Computed values

* orthorhombic TiSi<sub>6</sub>C<sub>7</sub> (space group Imm2), Ge<sub>C</sub> (site 4 of 4), 2.86% Ge doping: DFT-HSE06 theoretical largest gap near E<sub>F</sub> 1.739 eV, theoretical HOMO-LUMO energy gap ΔE<sub>HL</sub> 1.739 eV
* wurtzite CdS (space group P63mc), Cu substituting for Cd, 1 in 18: r2SCAN+D3(BJ) theoretical largest gap near E<sub>F</sub> 1.335 eV, theoretical HOMO-LUMO energy gap ΔE<sub>HL</sub> 0.000 eV; vs expt.: undoped CdS (wurtzite, P63mc): band gap 2.42 eV (at Γ)
* monoclinic magnesium sesquicarbide (space group C2/m), Li<sub>Mg</sub>, substituted fraction x = 1/24: SCAN+rVV10 theoretical largest gap near E<sub>F</sub> 1.614 eV, theoretical HOMO-LUMO energy gap ΔE<sub>HL</sub> 0.000 eV
* SrGa2S4 (space group Cccm): DFT-r2SCAN theoretical largest gap near E<sub>F</sub> 3.138 eV, theoretical HOMO-LUMO energy gap ΔE<sub>HL</sub> 3.138 eV; vs expt.: SrGa2S4 (orthorhombic, Fddd): band gap 4.4 eV
* bridgmanite (MgSiO3) (space group Pnma), Te substituting for Mg, 1 in 8: r2SCAN+rVV10 (remark: doubtful) theoretical largest gap near E<sub>F</sub> 2.945 eV; vs expt.: undoped MgSiO3 (enstatite, Pbca): band gap 8.8 eV (300 K, normal-incidence specular reflectance)
* LiTaO3 (space group P-1), F substituting for O (site 2 of 3), 1 in 18: DFT-r2SCAN theoretical largest gap near E<sub>F</sub> 3.845 eV, theoretical HOMO-LUMO energy gap ΔE<sub>HL</sub> 0.670 eV; vs expt.: undoped LiTaO3 (R3c): band gap 4.8 eV
* BiInSb6Te12 (space group P1): MS0 theoretical largest gap near E<sub>F</sub> 0.217 eV, theoretical HOMO-LUMO energy gap ΔE<sub>HL</sub> 0.217 eV
* beta-molybdenum disilicide (space group P6<sub>2</sub>22), C<sub>Si</sub>, substituted fraction x = 1/18: N12-SX theoretical largest gap near E<sub>F</sub> 0.378 eV, theoretical HOMO-LUMO energy gap ΔE<sub>HL</sub> 0.378 eV
* orthorhombic iron vanadate (space group Pnc2), Pb<sub>Fe</sub>, substituted fraction x = 1/4: DFT-HSE06 (remark: not the ground state; doubtful: the moment doesn't fit the electron count, so bands are partly filled on this k-mesh) theoretical largest gap near E<sub>F</sub> 1.828 eV, theoretical HOMO-LUMO energy gap ΔE<sub>HL</sub> 0.000 eV, net μ<sub>spin</sub> per cell 14.5 μB, largest atomic spin magnetic moment 4.217 μB; vs expt.: undoped FeVO4 (phase I, P-1): band gap 2.1 eV
* triclinic ordered Na<sub>2</sub>CaGeI<sub>0.5</sub>Cl<sub>5.5</sub> (space group P1), near configuration: DFT-HSE06 theoretical largest gap near E<sub>F</sub> 4.522 eV, theoretical HOMO-LUMO energy gap ΔE<sub>HL</sub> 4.522 eV, defect–defect interaction energy (negative if attractive) -0.017 eV
* monoclinic ordered CdS<sub>0.2</sub>Se<sub>0.2</sub>Te<sub>0.6</sub> (space group Cm), Se<sub>i</sub><sup>0</sup>, 30-atom supercell: DFT-HSE06 theoretical largest gap near E<sub>F</sub> 1.212 eV, theoretical HOMO-LUMO energy gap ΔE<sub>HL</sub> 1.212 eV
* tetragonal Zr<sub>3</sub>GeO<sub>8</sub> (space group I-42m), Ru<sub>Zr</sub> (8-fold site), substituted fraction x = 1/6: DFT-HSE06 (remark: doubtful) theoretical largest gap near E<sub>F</sub> 2.410 eV
* CsVN2 (space group Fd-3m): DFT-PBEsol theoretical largest gap near E<sub>F</sub> 0.558 eV, theoretical HOMO-LUMO energy gap ΔE<sub>HL</sub> 0.558 eV
* LaYO3 (space group P-6m2), neutral Y vacancy, 30-atom cell: DFT-HSE06 theoretical largest gap near E<sub>F</sub> 3.074 eV, theoretical HOMO-LUMO energy gap ΔE<sub>HL</sub> 0.000 eV, net μ<sub>spin</sub> per cell 3 μB, largest atomic spin magnetic moment 0.355 μB
* orthorhombic BeCd<sub>2</sub>HgTe<sub>4</sub> (space group Pmm2), Hg<sub>Te</sub><sup>0</sup> (next to 2 Cd and 2 Hg), 32-atom supercell: DFT-HSE06 theoretical largest gap near E<sub>F</sub> 1.129 eV, theoretical HOMO-LUMO energy gap ΔE<sub>HL</sub> 1.129 eV
* TaNbO5 (space group C2/m), W substituting for Nb, 1 in 4: DFT-PBEsol theoretical largest gap near E<sub>F</sub> 1.724 eV, theoretical HOMO-LUMO energy gap ΔE<sub>HL</sub> 0.000 eV